| crystal | space group | theory | K0 [GPa] |
|---|---|---|---|
| Zr3Co3ZnHg2 | Amm2, #38 | MACE-MPA-0 (machine-learned potential) | 128 |